Computed values

## α-cristobalite SiO2(101) slab terminated by 4.9 single Si–OH groups per nm² of surface, etch step (*O)SiF3 + HF(g) + MeOH(g) → *OH + CH3OH(g) + SiF4(g) (HF breaking the last Si-O back bond, with MeOH as the proton's relay; once the site has reacted with 2 HF), 1.63 nm² cell
HSE06-D3(BJ)//r2SCAN+rVV10 results
remark: not checked against measurements
co-adsorption energy of both molecules before reaction (negative if bound): -1.19 eV
reaction energy (from the separated reactants to the separated products): -0.01 eV
reaction energy (from the separated reactants to the separated products, at the best site found): -0.10 eV
reaction energy (from the separated reactants to the adsorbed products, before desorption): -1.11 eV
desorption energy of both gaseous products: 1.10 eV

## H-Si(110) surface with each top Si atom singly terminated, etch step (*Si)(*SiH)2SiF + HF(g) + NH3(g) → (*SiH)2SiF2 + *SiH + NH3(g) (HF breaking the Si-Si back bond, with NH3 as the proton's relay), 1.25 nm² cell
HSE06-D3(BJ)//r2SCAN+rVV10 with a CCSD(T) cluster correction results
remark: not checked against measurements
co-adsorption energy of both molecules before reaction (negative if bound): -0.81 eV
reaction energy (from the separated reactants to the separated products): -0.94 eV
reaction energy (from the separated reactants to the adsorbed products, before desorption): -1.13 eV
desorption energy of the gaseous product: 0.18 eV

## β-Si3N4(0001) surface with 6.0 OH groups and 6.0 NH groups per nm², etch step (*N)2(*NH)Si(OH) + H2O(g) + H2O(g) → (*N)(*NH)Si(OH)2 + *NH + H2O(g) (H2O breaking the Si-N back bond (to *N), with a second H2O as the proton's relay), 1.50 nm² cell
HSE06-D3(BJ)//r2SCAN+rVV10 with a ωB97M-V cluster correction results
remark: not checked against measurements; the surface is metastable, as it has a lower form
co-adsorption energy of both molecules before reaction (negative if bound): -1.13 eV
reaction energy (from the separated reactants to the separated products): 0.56 eV
reaction energy (from the separated reactants to the adsorbed products, before desorption): 0.13 eV

## NH2/H-terminated GaN(10-10) (one NH2 per surface Ga, one H per surface N), etch step *Ga + *NH + HF(g) + H2O(g) → *Ga-F + *NH-H + H2O(g) (HF splitting its H-F bond over Ga and NH, with H2O as the proton's relay), 0.99 nm² cell
rev-vdW-DF2//r2SCAN+rVV10 results
remark: not checked against measurements
co-adsorption energy of both molecules before reaction (negative if bound): -1.44 eV
reaction energy (from the separated reactants to the separated products): 1.61 eV
reaction energy (from the separated reactants to the separated products, at the best site found): 0.88 eV
reaction energy (from the separated reactants to the adsorbed products, before desorption): 0.77 eV

## zb-ZnS(110) with 1 ML H2S (one per top Zn), a third of the H2S dissociated to SH + H, etch step *Zn + *SH + HF(g) + NH3(g) → *Zn-F + H2S(g) + NH3(g) (HF turning SH into H2S, with NH3 as the proton's relay), 1.22 nm² cell
RPBE//r2SCAN+rVV10 results
remark: not checked against measurements
co-adsorption energy of both molecules before reaction (negative if bound): -0.58 eV
reaction energy (from the separated reactants to the separated products): -0.10 eV

## OH/H-terminated GaAs(110) (OH on every top Ga, H on every top As), etch step *Ga + *AsH + HF(g) + NH3(g) → *Ga-F + *AsH-H + NH3(g) (HF splitting its H-F bond over Ga and AsH, with NH3 as the proton's relay), 1.35 nm² cell
RPBE//r2SCAN+rVV10 results
remark: not checked against measurements; the surface is metastable, as it has a lower form
co-adsorption energy of both molecules before reaction (negative if bound): -0.81 eV

## H-Ge(111) surface with each top Ge atom singly terminated, etch step (*Ge)SiH(OH)2 + HF(g) + H2O(g) → *GeH + H2O(g) + SiHF(OH)2(g) (HF breaking the last Si-Ge back bond, with H2O as the proton's relay), 1.25 nm² cell
RPBE//r2SCAN+rVV10 results
remark: not checked against measurements
co-adsorption energy of both molecules before reaction (negative if bound): -0.62 eV
reaction energy (from the separated reactants to the separated products): -1.40 eV
reaction energy (from the separated reactants to the adsorbed products, before desorption): -1.45 eV
desorption energy of both gaseous products: 0.05 eV

## Si0.5Ge0.5(100)-(2×1), with one H on each dimer atom, etch step (*Si)Ge(OH)3 + H2O(g) + H2O(g) → *SiH + Ge(OH)4(g) + H2O(g) (H2O breaking the last Ge-Si back bond, with a second H2O as the proton's relay; once the site has reacted with 2 H2O), at the Ge that starts bonded to O at 1.78, O at 1.79, O at 1.80 and Si at 2.40 Å, whose 2.40 Å bond breaks, 1.22 nm² cell
r2SCAN+rVV10 results
remark: not checked against measurements; one random arrangement of the alloy
co-adsorption energy of both molecules before reaction (negative if bound): -1.01 eV

## hydroxylated monoclinic ZrO2(-111), with 2.3 terminal OH, 2.3 bridging OH and 2.3 H2O per nm², etch step *Zr + *OH + HCl(g) + H2O(g) → *Zr-Cl + H2O(g) + H2O(g) (HCl turning OH into H2O, with H2O as the proton's relay), 1.33 nm² cell
RPBE//r2SCAN+rVV10 results
remark: not checked against measurements
co-adsorption energy of both molecules before reaction (negative if bound): -0.22 eV
reaction energy (from the separated reactants to the separated products): -0.46 eV
reaction energy (from the separated reactants to the separated products, at the best site found): -0.41 eV
reaction energy (from the separated reactants to the adsorbed products, before desorption): -0.99 eV
desorption energy of both gaseous products: 0.54 eV

## OH/H-terminated AlN(10-10) (one OH per surface Al, one H per surface N), etch step *Al + *NH + HF(g) + HF(g) → *Al-F + *NH-H + HF(g) (HF splitting its H-F bond over Al and NH, with a second HF as the proton's relay), 0.93 nm² cell
RPBE//r2SCAN+rVV10 results
remark: not checked against measurements; the surface is metastable, as it has a lower form
co-adsorption energy of both molecules before reaction (negative if bound): -0.73 eV

## amorphous Si2N2O with 1.7 NH2, 3.4 OH and 3.4 NH per nm², etch step (*NH)2(*O)Si(OH) + H2O(g) + H2O(g) → (*NH)2Si(OH)2 + *OH + H2O(g) (H2O breaking the Si-O back bond, with a second H2O as the proton's relay), at the Si that starts bonded to O at 1.62, O at 1.66, N at 1.70 and N at 1.73 Å, whose 1.66 Å bond breaks, 1.18 nm² cell
HSE06-D3(BJ)//r2SCAN+rVV10 results
remark: not checked against measurements; one patch of a glass that a learned potential made; one site of one small amorphous model; the surface is metastable, as it has a lower form
co-adsorption energy of both molecules before reaction (negative if bound): -1.41 eV